DFT results

Q: What does Eliashberg theory (on r²SCAN's linear response, with PBEsol's spin-orbit correction) give for SrAu3In3 (No. 59)?
A: The product λ⟨ω²⟩ of EPC constant and mean square phonon frequency in r2SCAN, with any SOC correction is 42 meV² and the α²F-weighted log-average phonon energy from r2SCAN, including any correction for SOC is 7.5 meV.